Compound & Case & Method & Conduction band minimum below the vacuum level [eV] \\
\hline
fergusonite lutetium niobate & (010) slab, terminated by 2 O over Lu, from the bulk band edges & HSE06 & 3.4 \\